PBEsol gives the K2Li2HfSe4(010) surface [C2/m, #12] (slab thickness = 6.0 Å) an electron affinity (EA) of 2.7 eV.
r2SCAN+SOC gives the radium difluoride(311) surface [Fm-3m, #225] (slab thickness = 9.5 Å) an electron affinity (EA) of 0.9 eV.
r2SCAN+D3(BJ) gives the Cd2HgS2Se(010) surface [Imm2, #44] (slab thickness = 8.4 Å) an electron affinity (EA) of 4.4 eV.
HISS gives the Mg2PbS3(11-20) surface [P-3m1, #164] (slab thickness = 3.8 Å) an electron affinity (EA) of 2.7 eV.
HISS predicts that a (100)-oriented film of InAlO3 (film thickness ~10 Å, plane indexed on the ordered lattice) has an electron affinity (EA) of 4.2 eV.
HSE06 gives the ordered Ga0.25Al0.75P0.75As0.25(11-20) surface [P3m1, #156] (slab thickness = 5.8 Å) an electron affinity (EA) of 4.3 eV.
PBEsol gives the (110) surface of K2NiF6 [Fm-3m] (11.4 Å film) an electron affinity (EA) of 6.4 eV.
r2SCAN predicts that the orthorhombic bismuth manganese trioxide(100) surface (slab thickness = 8.4 Å) has an electron affinity (EA) of 4.8 eV.
rVV10 predicts that a free-standing 2D crystal of MoSSe [Pnnm, #58] (2 layers thick) has an electron affinity (EA) of 4.3 eV.
In experiments on HfO2 (phase not stated), the electron affinity is 2.5 eV. PBEsol predicts that the (010) surface of orthorhombic-I HfO2 [Pbca] (5.0 Å film) has an electron affinity (EA) of 3.4 eV.
HSE06 gives the (001) surface of YSeO3F [P21/c] (10.6 Å film) an electron affinity (EA) of 2.8 eV.
BEEF-vdW predicts that the lithium cadmium borate(001) surface [P-1, #2] (slab thickness = 11.0 Å) has an electron affinity (EA) of 3.4 eV.
HSE06 gives the distrontium divanadate(110) surface [C2/m, #12] (slab thickness = 11.8 Å) an electron affinity (EA) of 2.0 eV.
HSE06 predicts that the Ca2BN2F(001) surface [Pnma, #62] (slab thickness = 14.9 Å) has an electron affinity (EA) of 1.7 eV.
r2SCAN predicts that the ordered Mg0.2Cd0.8S(100) surface [I-4m2, #119] (slab thickness = 4.1 Å) has an electron affinity (EA) of 3.6 eV.
HSE06 gives the ordered In0.6Ga0.4P0.2As0.8(010) surface [Cm, #8] (slab thickness = 6.2 Å) an electron affinity (EA) of 4.4 eV.
rVV10 gives the (100) surface of Cd2ZnSeTe2 [I-4m2] (8.8 Å film) an electron affinity (EA) of 4.2 eV.
HISS predicts that the (010) surface of monoclinic FeAsO4 [P21/c] (12.2 Å film) (remark: not the ground state) has an electron affinity (EA) of 4.8 eV.
HSE06 predicts that the Sr2CaBN3(110) surface [P4/mmm, #123] (slab thickness = 13.0 Å) has an electron affinity (EA) of 1.3 eV.
HISS gives the aluminum monophosphide(001) surface [P42/mnm, #136] (slab thickness = 15.6 Å) an electron affinity (EA) of 3.5 eV.
PBEsol gives the LaLu2AlO6(110) surface [Pmn21, #31] (slab thickness = 9.3 Å) an electron affinity (EA) of 1.7 eV.
HISS predicts that the SrLaAgSTe2(010) surface [Cmcm, #63] (slab thickness = 7.2 Å) has an electron affinity (EA) of 2.7 eV.
HSE06 predicts that a (110) film of RbK4F5 (about 11 Å thick ({321} on the underlying cubic axes), with Na for the outermost K) has an electron affinity (EA) of 1.1 eV.
r2SCAN+rVV10 predicts that a free-standing 2D crystal of Cu2CrS4 [P-42m, #111] (2 layers thick) has an electron affinity (EA) of 5.2 eV.